First-principles data

We ran r2SCAN+U on MgPdV2O6 (C2/m) and found that its volume is 12.9 Å³/atom.
We ran r2SCAN on TlOsO3 (P1) and found that its largest atomic moment is 0.95 μB, its magnetisation is 0.00 T and its size of the spin polarisation at Fermi level is 0.00 %.
When Ta2ReMn (Fm-3m) is calculated with r2SCAN, the net moment is 0.00 μB/atom.
We ran r2SCAN on Ba3FeWN5 (Pnma) and found that its volume is 19.4 Å³/atom.
We ran r2SCAN+rVV10 on CdAl2SnAs4 (I-42m) and found that its volume is 25.1 Å³/atom.
When Co2Ni4N (Cmmm) (double counting: fixed, bands: r2scan, kelvin: 600) is calculated with r2SCAN+DMFT at 600 K with a fixed double counting, paramagnetic, the paramagnet's gap by DMFT is 0.0 eV.
When magnesium selenide (P4/nmm) is calculated with r2SCAN+rVV10, the density is 3.61 g/cm³ and the cohesive energy is 3.58 eV/atom. In experiments on MgSe (cubic), the density is 4.2 g/cm³. In experiments on MgSe (phase not stated), the cohesive energy is 662 kJ/mol (heats of formation).
When Fe2F5 (C2/c) is calculated with r2SCAN+U, the volume is 13.2 Å³/atom.